Simulation summary

With transition-state theory on CCSD(T)//PBE0-D3(BJ), we obtain for the gas-phase reaction CdMe2 + H2O → CdMe(OH) + CH4 (remark: not checked against measurements; the barrier from the reactants' complex may be much higher) a lg(k′/s⁻¹) at 200 °C and 100 Pa coreactant partial pressure, pseudo-first-order of -6.3, a lg(k′/s⁻¹) at 300 °C and 100 Pa coreactant partial pressure, pseudo-first-order of -4.4 and a lg(k′/s⁻¹) at 400 °C and 100 Pa coreactant partial pressure, pseudo-first-order of -3.1.
Calculations on the gas-phase reaction Hf(NMe2)4 + H2O → Hf(NMe2)3(OH) + HNMe2 with transition-state theory on r2SCAN-D4//PBE0-D3(BJ) (remark: not checked against measurements; the reactants first form a complex; the barrier from the reactants' complex may be much higher) yield a lg(k′/s⁻¹) at 200 °C and 100 Pa coreactant partial pressure, pseudo-first-order of 5.1, a lg(k′/s⁻¹) at 300 °C and 100 Pa coreactant partial pressure, pseudo-first-order of 4.6 and a lg(k′/s⁻¹) at 400 °C and 100 Pa coreactant partial pressure, pseudo-first-order of 4.2.